{"formula": "Al2Ga3AsSb4", "sg": "Imm2, #44", "xc": "hybrid DFT (HSE06)", "lowest optical-branch frequency at the BZ center (negative for an imaginary mode) [1/cm]": 49.38}